Formula	Symmetry	Case	Theory	Remark	Result
ordered Cd₀.₂₅Hg₀.₂₅Zn₀.₅Se	P1	In_Zn (site 2 of 2), 1-in-8 replacement	DFT (LDA)	-	substitution energy E_sub 0.83 eV
V₇Fe₆	R3̄m	-	PET-OMat-S (machine-learned potential)	-	lowest q = 0 optical phonon frequency ν_opt (minus sign if imaginary) 103.1 cm-1
Si₂C (110) surface	P2/m	slab thickness = 7.7 Å	DFT-PBEsol	-	γ_surf 1.59 J m⁻²
Co₂Pd₃Ni (112̄0) surface	P3m1	slab thickness = 3.9 Å	hybrid DFT (HSE06)	doubtful: it includes the strain energy of another functional's geometry	γ_surf 1.57 J m⁻²
Mo2S3Se	P-6m2	neutral Mo interstitial, 36-atom cell	DFT (LDA)	doubtful: the moment doesn't fit the electron count, so bands are partly filled on this k-mesh	computed ε(lowest unoccupied) − ε(highest occupied) 0.000 eV
Co2PdNi	P-6m2	(11-20) surface, 5.1 Å film	DFT (r2SCAN)	-	mean nearest-neighbour distance 2.411 Å; distance between the top and bottom atomic planes of the slab 4.252 Å; min. internuclear distance 2.337 Å
SrTl₂O₂	R3̄m	2D slab, 2 monolayers	rVV10	-	energy of cleavage 0.45 J m⁻²
TaSn₂	I4/mcm	neutral V_Ta, 24-atom supercell	hybrid DFT (HSE06)	-	DOS near E_F (about ±0.4 eV) 0.473 states/eV per atom